First-principles data

crystal	symmetry	functional	remark	result
LuBiAl2O6	P4/mmm, No. 123	MACE-MPA-0 (machine-learned potential)	-	elastic modulus C44 128.9 GPa
ZnTiO3	Pna21	PET-OMat-S+D3(BJ) (machine-learned potential)	without LO-TO splitting	ω_max(Γ) 758 cm^-1